According to r2SCAN, a (11-20)-oriented surface of Mo2C (dimolybdenum carbide) [R-3m] (film thickness 7.4 Å) has an electron work function of 4.0 eV. Experimentally, Mo2C (phase not stated) has a work function of 4.74 eV.

According to r2SCAN, Li replacing Pt in L1₂-ordered Pt3Ag (Li doping level: 16.7%) has a cell length a of 3.942 Å, an average distance from the impurity site to the 12 nearest atoms of 2.788 Å and a per-atom volume change ΔV/V0 of -1.906 %.

At the HSE06 level, Sn substituting for Sb in YGa2Sb [P4/mmm] (1 in 8) shows a substitution energy of 0.2 eV.

At the rev-vdW-DF2 level, Br replacing Se in ordered PtS1.6Se0.4 [P-3m1] (on 1 of 6 sublattice sites) (remark: doubtful: it includes the strain energy of another functional's geometry) shows a substitution energy of 0.4 eV.

At the r2SCAN level, a (100)-oriented surface of titanium vanadium arsenide (TiVAs) [P4/nmm] (film thickness 7.1 Å) shows a density of states within about 0.2 eV of the Fermi energy of 0.674 states/eV per atom.

At the r2SCAN+rVV10 level, Lu replacing vanadium (5-fold site) in V2O5 (vanadium pentoxide) [P-1] (on 1 of 8 sublattice sites) (remark: doubtful: the moment doesn't fit the electron count, so bands are partly filled on this k-mesh) shows a calculated largest Eg near the Fermi energy of 1.147 eV and a calculated E_gap (HOMO-LUMO) of 0.000 eV. Experimentally, undoped V2O5 (Pmmn) has a band gap of 2.4 eV.

At the HSE06 level, TaMo3Se4Te4 [P1] shows a density of states within about 0.4 eV of the Fermi energy of 0.264 states/eV per atom.

According to HSE06, the (001) surface of Ca2FeN2 [C2/m] (22.5 Å film) (remark: not the ground state; doubtful) has an electron affinity of 1.3 eV.

According to PET-OMat-S (machine-learned potential), the intermetallic Mg5YAg6 (001) surface [P2/m] (film thickness 21.3 Å) has a surface energy of 0.7 J m-2.

At the HISS level, the (001) surface of Ag2SeO4 [Fddd] (9.4 Å film) shows an ionisation energy of 8.1 eV.

At the r2SCAN+D3(BJ) level, a nanosheet of Nb3SBr7 [P3m1] (1-layer-thick film) (remark: doubtful) shows an ionisation energy of 6.2 eV.

According to r2SCAN, Pd7ZnSb2As2 [I4/mmm] has a density of states within about 0.4 eV of the Fermi energy of 0.426 states/eV per atom.

At the r2SCAN level, the (010) surface of Pt3Si [C2/m] (3.9 Å film) shows a mean nearest-neighbor separation of 2.312 Å, a slab thickness between the outermost nuclei of 3.201 Å and a minimum distance between any two atoms of 2.252 Å.

According to HSE12s, a (11-20)-oriented surface of hafnium gallium tin nitride (Hf4GaSnN2) [P-6m2] (film thickness 4.8 Å) has an electron work function of 3.5 eV.

At the r2SCAN level, barium strontium tin sulfide (Ba3SrSnS5) [Cm] shows an average nearest-neighbor distance around Sr (CN = 6) of 3.059 Å and an average nearest-neighbor distance around Ba (CN = 6) of 3.170 Å.

At the HSEsol level, a (100) slab of intermetallic MgYAl4 (film thickness ca. 9 Å, Miller–Bravais indices {11-20} in the underlying hexagonal lattice) shows a density of states within about 0.2 eV of the Fermi energy of 0.383 states/eV per atom.

According to PBEsol, As replacing Sn (site 3 of 8) in ordered Sn0.5Ge0.4375Si0.0625 [P1] (on 1 of 16 sublattice sites) has a substitution energy of 0.4 eV.

According to HSE06, Cd replacing In in AgInSe2 (silver indium selenide) [R-3m] (on 1 of 7 sublattice sites) (remark: doubtful: it includes the strain energy of another functional's geometry) has a substitution energy of 0.8 eV.

At the r2SCAN level, W replacing Mo in TaMoSi2C4 [P3m1] (on 1 of 4 sublattice sites) shows a substitution energy of 0.0 eV.

According to PBEsol, calcium cobalt nickel oxide (Ca4CoNiO6) [C2/m] has a mass density of 4.321 g/cm3, a mean nearest-neighbor separation of 2.011 Å, a cell length a of 4.893 Å, a unit cell dimension b of 12.06 Å, a unit cell dimension c of 4.893 Å and a β (conventional cell) of 95.60 deg.

At the r2SCAN+D3(BJ)-ATM level, the (110) surface of MgZrPd2 [Fm-3m] (4.6 Å film) shows an electron work function of 3.8 eV.

At the r2SCAN+SOC level, the intermetallic Ta3Mo2Rh (010) surface [Cmmm] (film thickness 20.1 Å) (remark: doubtful: it includes the strain energy of another functional's geometry) shows a surface energy of 3.4 J m-2.

At the PET-OMAD-S (machine-learned potential) level, a neutral Pd-on-Ag antisite in intermetallic ZrPd5Ag2 [I4/mmm] (supercell size: 32 atoms, reference: pure elements) shows an E_f of 0.0 eV.

At the r2SCAN+rVV10 level, vanadium replacing Ta in Na3TaS4 (sodium tetrathiotantalate) [I-42m] (on 1 of 5 sublattice sites) (remark: doubtful: it includes the strain energy of another functional's geometry) shows a substitution energy of 1.0 eV.

According to PBEsol, a neutral Tl vacancy (6-fold site) in Tl5Te2Br [I4/mcm] (supercell size: 32 atoms, reference: pure elements) (remark: doubtful: a label or description may not fit the structure that was computed) has an E_f of 0.8 eV.

According to PBEsol, a neutral Ti-on-Al antisite (site 2 of 2) in Ti3TaAl4 [C2/m] (32-atom cell) has a density of states within about 0.4 eV of the Fermi energy of 0.800 states/eV per atom.

According to r2SCAN, Hg replacing Al (next to 9 Al and 3 Cu) in intermetallic Ag3Cu2Al3 [R3m] (on 1 of 12 sublattice sites) has a density of states within about 0.4 eV of the Fermi energy of 0.264 states/eV per atom.

At the PET-OMat-S (machine-learned potential) level, the intermetallic CoAu5In4 (010) surface [Cm] (film thickness 6.6 Å) shows a surface energy of 0.7 J m-2.

At the HISS level, S replacing C (next to 4 Nb and 2 V) in niobium vanadium carbide (Nb4VC5) [C2/m] (on 1 of 15 sublattice sites) shows a density of states within about 0.4 eV of the Fermi energy of 0.262 states/eV per atom.

At the HSE06 level, a (001) film of LaRuSn (about 10 Å thick (on the ordered crystal's own axes), with Y for the outermost La) shows an electron work function of 3.3 eV.

According to LDA, intermetallic Mg3Zn8Ga [Cm] has a density of states within about 0.4 eV of the Fermi energy of 0.272 states/eV per atom.

At the r2SCAN level, a neutral Sc vacancy (13-fold site) in intermetallic Sc3Ru2Au [P4/mmm] (24-atom host supercell) shows a density of states within about 0.4 eV of the Fermi energy of 0.475 states/eV per atom.